| Formula | Space group | Case | Theory | Remark | Result |
|---|---|---|---|---|---|
| amorphous In-Zn oxide (In:Zn = 1:5) | - | O atom (bonded to 4 Zn; 3.98 Å from the defect) at an O vacancy holding two H (charge +2; as one H on metal and a hydroxyl; the missing O was bonded to 2 In and 2 Zn; nearest metals Zn at 1.8 Å, In at 2.4 Å, In at 2.4 Å, Zn at 2.8 Å and Zn at 3.6 Å) | DFT (r2SCAN) | such values missed their lab check; a learned potential made the glass | quadrupole coupling C_Q of ¹⁷O 1.87 MHz; field-gradient asymmetry η 0.86 |
| H-covered Si(001)-2×1 | - | band of the rock of SiH2 bonded to two Si (one mode per cell) at the reacting site before the step H* + H* → H2(g) (with one atom from each of two neighbouring top atoms that aren't dimerised (SiH-H and SiH-H); each site atom also has an outer H), 2.4 nm² cell | r²SCAN+rVV10 | less sure, as it couples to atoms that were held | harmonic wavenumber 381 cm-1; harmonic wavenumber with D in place of H 302 cm-1 |
| a shorted capacitor of polar (Pca21) Hf0.5Zr0.5O2 (001) between IrAl(110) electrodes | - | 8 cation planes thick, ordered alloy, CsCl-type IrAl strained to fit the film, abrupt single-domain model, polarization counted from cubic fluorite | LDA on r²SCAN+rVV10 geometries | not checked against measurements | out-of-plane electric field in the film (negative if it opposes the polarization) 1.6 MV/cm |
| reconstructed m-HfO2(001) (initially bare) with 2.8 per nm² of O→2 F substitutions | - | recoil ejection of HfF2 from the surface, one trajectory at a recoil energy of 21.6 eV, collective outward-normal kick to HfF2 including bridging ligands, 4 Hf-O and 2 F-Hf surface bonds, Hf 1.21 Å below the highest atom, 1.06 nm² cell, 0 K, departing species defined as the kicked atoms and any ligands hanging on them, excluding any that split off | r²SCAN molecular dynamics | - | rise of the departing fragment (at 13.4 fs) 0.57 Å; rise of the departing fragment (at 24.27 fs) 1.01 Å; rise of the departing fragment (at 38.31 fs) 1.51 Å; rise of the departing fragment (at 55.64 fs) 2.07 Å; rise of the departing fragment (at 73.23 fs) 2.56 Å; rise of the departing fragment (at 92.89 fs) 3.05 Å |
| amorphous In-Zn oxide (In:Zn = 5:1) | - | O atom (bonded to 3 In at 2.06 to 2.17 Å), defect-free, quenched sample 4 | LAK on r²SCAN geometries | such values missed their lab check; a learned potential made the glass | quadrupole coupling C_Q of ¹⁷O 3.86 MHz |
| alpha-quartz silicon dioxide | P3221 | N_O-F_i associate, net magnetization 0 μB (q = 0), 1 μB (q = -1) | DFT (r2SCAN) | - | mass-weighted displacement ΔQ between the charge states (0/-1) 13.11 amu^½ Å; largest displacement of an atom between the charge states (0/-1) 2.65 Å |
| aluminum nitride | - | Re_Al defect, net magnetization 0 μB (q = +4), 1 μB (q = +3) | DD-r²SCAN | an unsure charge correction; such values missed their lab check | relaxation energy (charge +4, from the geometry of charge +3) 0.78 eV; Huang Rhys factor (charge +4, from the geometry of charge +3) 12; effective phonon energy (charge +4, along the +4/+3 configuration coordinate) 59 meV; relaxation energy (charge +3, from the geometry of charge +4) 0.81 eV; Huang Rhys factor (charge +3, from the geometry of charge +4) 12; effective phonon energy (charge +3, along the +4/+3 configuration coordinate) 60 meV |
| Ti diffusion along the Σ13 (510)[001] symmetric tilt grain boundary in bcc Mo | - | - | RPBE | the same calculation in r2SCAN missed its lab check | segregation energy from its most stable site in bulk Mo (negative if bound) -0.12 eV |
| an O vacancy near the interface of amorphous HfO2 on amorphous Al2O3 | - | 1.9 Å into the amorphous HfO2 from interface 1, at a site bonded to 3 Hf, Fermi level at the VBM of amorphous HfO2, against O2 molecules | DFT (r2SCAN) | one site in one model; the defect moves or rebonds away from this site; a lower structure may be missing; not checked against measurements | formation energy (charge +2) -1.15 eV |
| solution-phase oxidation by HO2⁻ of the Si–Si linkage in SiH(SiH3)2–SiH3 (a cluster mimicking silicon, with water as solvent) | - | 4 extra explicit H2O, [etchant] = 1 M, multistep oxidation pathway | ωB97M-V/SMD//B3LYP-D4 | this method missed its lab check | Gibbs energy of the reactant complex relative to the separated reactants (25 °C) 26.8 kJ/mol; Gibbs energy of the first transition state relative to the separated reactants (Si-O forms, 25 °C) 33.1 kJ/mol; Gibbs energy of the intermediate relative to the separated reactants (with the bond whole, 25 °C) 19.8 kJ/mol; Gibbs energy of the second transition state relative to the separated reactants (Si-O forms, Si-Si breaks, O-O breaks and H transfer, 25 °C) 51.4 kJ/mol; Gibbs energy of the product complex relative to the separated reactants (25 °C) -479.6 kJ/mol |
| ruthenium monosilicide | Pm-3m | bound I–vacancy pair, with the vacancy on the Si site,, I neighbouring 8 Ru and 6 Si, vacancy creation included, I from HI precursor giving off H2, Si removed to its elemental phase | PBEsol on rescaled r²SCAN geometries | not checked against measurements | solution energy (without zero-point energy) 5.74 eV; solution energy (with zero-point energy from r2SCAN) 5.76 eV |
| Pb substitutional at the Mo site of freestanding single-layer 2H-MoS2 | - | - | hybrid DFT (HSE06) | the same atoms are lower as another defect; the spin is unsure; such sites, shapes and spins missed their lab check | net spin moment (charge +1) 3 μB; net spin moment (charge 0) 2 μB |
| Pd_5/θ-TaN(0001) with 1 ML NH occupying the next N sites | - | lowest-energy structure found, unreacted with the surface | RPBE | the same calculation in r2SCAN+rVV10 missed its lab check; a lower flat form between the capping groups may have been missed; this method wrongly makes the bulk metal magnetic; a cluster changed between flat and heaped in this method; an idealized termination | energy per atom relative to the bulk metal 1.54 eV |
| gas-phase HCHO addition to MoO2(acac)2 forming Mo(HCOO)(acac)2(OH) | - | acac: acetylacetonate | transition-state theory with Eckart tunneling on r²SCAN-D4//ωB97X-D3(BJ) | not checked against measurements; needs a change of spin, so may be far slower; may be far slower at low pressure; a path in another spin may be far faster | log10 of the rate constant in cm³ molecule⁻¹ s⁻¹ (100 °C, triplet path, high-pressure limit) -42.9; log10 of the rate constant in cm³ molecule⁻¹ s⁻¹ (200 °C, triplet path, high-pressure limit) -36.7; log10 of the rate constant in cm³ molecule⁻¹ s⁻¹ (300 °C, triplet path, high-pressure limit) -32.7; log10 of the rate constant in cm³ molecule⁻¹ s⁻¹ (400 °C, triplet path, high-pressure limit) -29.8 |
| reaction of aqueous HF with Si(SiH3)3-H (a cluster model of silicon) that breaks the Si-H bond | - | 6 added explicit waters, c(etchant) = 1 mol/L, along the associative path | LC-ωPBE-D3(BJ)/SMD//B3LYP-D4 | this method missed its lab check; in ωB97M-V/SMD it lies below a neighboring minimum, so is no barrier from that side | Gibbs energy of the first transition state relative to the separated reactants (Si-F forms and 2 H transfers, 25 °C) 78.0 kJ/mol |
| single-layer CuInP2Se6 with the CuInP2S6 structure | - | -1% in-plane biaxial strain, coherent polarization reversal, lattice parameters held fixed | DFT (PBEsol) | not checked against measurements | switching barrier 40.29 meV per 10-atom cell |
| Sn-O bond cleavage of the Sn(OH)3-OZn(OH)(H2O)2 cluster for an oxide of In, Ga, Zn or Sn such as IGZO or ITO, by HF in aqueous solution | - | plus 3 explicit H2O, etchant conc. 1 M, route beginning with attachment of the incoming group to the metal | B3LYP-D4/C-PCM | this method missed its lab check; the metal has fewer neighbors than in many solids, so may react far more easily than its film; the metal may hold too few waters; ωB97M-V's barriers on metals are below measured ones; forms with a further bridge, which can be much lower, were left out | Gibbs energy rise at 25 °C (between the two points that set ωB97M-V's barrier) 60.1 kJ/mol |
| molybdenum phosphide | P-6m2 | vacancy-mediated migration of manganese, replacing molybdenum, with a molybdenum-site vacancy as its partner | optB86b-vdW on r²SCAN geometries | the same calculation in r2SCAN missed its lab check | activation energy of diffusion at a fixed vacancy concentration 3.70 eV |
| reaction Ru(CH3C(CH2)CC(CH2)CH3)(dmpd)* → Ru(dmpd)* + CH3C(CH2)CC(CH2)CH3* on Ru(10-11) | - | dmpd: 2,4-dimethylpentadienyl | harmonic transition-state theory on r²SCAN+rVV10//rev-vdW-DF2 | the same calculation in rev-vdW-DF2 missed its lab check on barriers | log10 of the backward rate constant in s⁻¹ (300 °C, per site at unit coverages) 0.9 |
| monoclinic zirconium dioxide | P21/c | Ga_Zr-Sc_Zr associate, charge -1, spin 1/2, about C1 symmetry, nucleus: Zr with 7 O at 2.05 to 2.28 Å, 2.28 Å from the atom with the most spin | DD-PBE0 on HSE06 geometries | this charge is never the stable one; the isotropic part is numerically unsure by about 3 MHz; the isotropic part lacks core polarization | isotropic ⁹¹Zr hyperfine coupling a 9.37 MHz |
| amorphous Ga2O3 (a-Ga2O3) | - | Ga atom (bonded to 5 O at 1.83 to 2.25 Å), defect-free, melt-quenched sample 5 | LAK on r²SCAN geometries | such values missed their lab check; a learned potential made the glass | quadrupole coupling C_Q of ⁷¹Ga -19.7 MHz |
| trimolybdenum silicide | Pm-3n | vacancy-mediated migration of cadmium, replacing molybdenum, with a molybdenum-site vacancy as its partner | RPBE on r²SCAN geometries | the same calculation in r2SCAN missed its lab check; an upper bound | activation energy of diffusion at a fixed vacancy concentration 1.74 eV |
| gas-phase dissociation P(SMe)3⁻ → P(SMe)2 + SMe⁻ | - | - | ωB97M-V//ωB97X-D3(BJ) | not checked against measurements | dissociation energy at 0 K 0.94 eV |
| the reaction Cu(hfac)(cod)(g) + 11/2 O3(g) → Cu(s) + cod(g) + 5/4 CF4(g) + 15/4 CO2(g) + 11/2 O2(g) + HF(g) | - | cod: 1,5-cyclooctadiene, hfac: hexafluoroacetylacetonate | optB88-vdW//rev-vdW-DF2 | this method missed its lab check, putting depositions too far uphill | electronic reaction energy -19.96 eV; reaction free energy with each gas at 1 bar (200 °C) -24.21 eV; reaction free energy with each gas at 1 bar (300 °C) -25.08 eV; reaction free energy with each gas at 1 bar (400 °C) -25.93 eV |
| 4H-SiC(0001):H (1 ML H on the top Si layer) after substitution of 6.1 H nm⁻² by I | - | periodic surface cell, 0.98 nm² in area | r²SCAN+rVV10 | on the hexagonally stacked one of this polytype's two terraces; this method missed its lab check on level shifts | highest occupied level of the slab's upper half (relative to vacuum) -5.29 eV; lowest unoccupied level of the slab's upper half (relative to vacuum) -3.64 eV |
| titanium disilicide | P6222 | (01-12) surface plane, C40 structure, 15.3 Å slab, relaxed in the 1×1 cell, cut between atomic planes 0.44 Å apart, with 1 Si per cell outermost on one side and 2 Si per cell on the other, on the side cut with 1 Si per cell outermost, for the Si atom 1.12 Å below the outermost atom | DFT (r2SCAN) | r2SCAN probably overstates the clean faces' magnetism | outward displacement from the bulk site 0.32 Å; lateral displacement from the bulk site 0.69 Å; Bader charge -0.72 e; shortest Si-Si distance 2.373 Å |
| F at an N vacancy near the interface of hexagonal BN with monolayer WSe2 | - | 1.9 Å into the h-BN from interface 1 | HSE06+D3(BJ) | one site in one model; includes a wider rearrangement of the stack; not checked against measurements | binding energy (positive if bound) relative to interstitial F 3.3 Å into the h-BN (Fermi level at the VBM of monolayer WSe2) 3.26 eV |
| amorphous 2:1:1 indium-gallium-zinc oxide | - | O atom (neighbours Ga at 1.80 Å (which has 4 O), In at 2.09 Å (6 O), In at 2.19 Å (5 O)), defect-free quenched configuration #7, spectral broadening 1 eV, measured ZnO peak used as the energy calibration standard | LAK with a full core hole on r²SCAN geometries | not checked against measurements; a learned potential made the glass | peak cross-section of the O K-edge absorption (1st of 3 peaks) 1.06 Mb; peak cross-section of the O K-edge absorption (2nd of 3 peaks) 0.67 Mb; peak cross-section of the O K-edge absorption (3rd of 3 peaks) 0.67 Mb |
| P21/c monoclinic phase of ZrO2 with In dopants at 6.25% of cation sites and charge-neutralizing O vacancies at 1.56% of sites | - | coherent with the (001) plane of the polar phase at 0% biaxial strain, in its own most stable orientation, one SQS supercell (Zr30In2O63) | HSE06 on r²SCAN+rVV10 geometries | not checked against measurements | calculated band gap (counting any defect levels) 4.92 eV |
| SiHCl3 adsorbed on Si-terminated tetragonal MoSi2(112) precovered with 2.4 (CH3)3CN per nm² | - | 1.65 nm² cell | r²SCAN+rVV10//rev-vdW-DF2 | the same calculation in rev-vdW-DF2 missed its lab check on clean surfaces; the clean surface's cell may differ in width | change in adsorption energy from the clean surface (positive if weaker) 0.04 eV |
| the reaction Si3H8* → SiH3SiHSiH3* + H* on Si-terminated NbSi2(10-12) precovered with 13.7 Si per nm² | - | 1.53 nm² cell | optB88-vdW//rev-vdW-DF2 | the same calculation in rev-vdW-DF2 missed its lab check on clean surfaces' barriers; the layer has a lower arrangement that the search missed; it binds differently on the clean surface | energy of the transition state less that on the clean surface, both relative to the gas 0.85 eV |
| hydrolysis of the Si–F bond of Si(OH)3-F in water | - | 1 M etchant, no further explicit water, associative path | ωB97M-V/SMD//B3LYP-D4 | this method missed its lab check | gas-phase electronic part of the Gibbs energy barrier at 25 °C 97.1 kJ/mol; continuum solvation part of the Gibbs energy barrier at 25 °C -5.3 kJ/mol; zero-point part of the Gibbs energy barrier at 25 °C 10.3 kJ/mol; thermal enthalpy part of the Gibbs energy barrier at 25 °C -5.3 kJ/mol; entropic (-TΔS) part of the Gibbs energy barrier at 25 °C 33.1 kJ/mol |